compound  symmetry  method  result
chalcopyrite BeSiAs2  -  r²SCAN  density 4.10 g cm⁻³; formation energy with respect to competing phases -118 meV/atom; cohesive energy of the solid 3.85 eV/atom
PdSiSe3  C2/m  strained cells' stresses (r2SCAN+rVV10)  longitudinal elastic modulus (AMSET input) 42 GPa